Calculated properties

formula & symmetry & method & remark & result \\
\hline
Ti4GaN2S & P-6m2 & PBEsol & - & lowest Γ-point phonon frequency excluding acoustic modes (imaginary reported as negative) 107.4 cm^-1; ab-plane electron-phonon resistivity at 300 K 22.16 micro-ohm cm; phonon contribution to the c-axis resistivity at 300 K 60.88 micro-ohm cm; electron-phonon coupling constant λ 0.404; electron mean free path at 300 K 5.157 nm \\
NbPt & P4/mmm & BEEF-vdW & - & c13 158.3 GPa; c33 377.5 GPa; c44 146.9 GPa; Poisson's ratio νH in the Hill approximation 0.287; polycrystalline longitudinal sound velocity 5.034 km s⁻¹; isotropic aggregate VS 2.751 km s⁻¹ \\
Zn2Ag2Y & I4/mmm, #139 & HSE06 & without LO-TO splitting & highest phonon wavenumber at q = 0 (without LO–TO splitting) 223 cm^-1 \\
Mo3WZr2N6 & P312, #149 & LDA & - & heat of formation -1.35 eV atom⁻¹ \\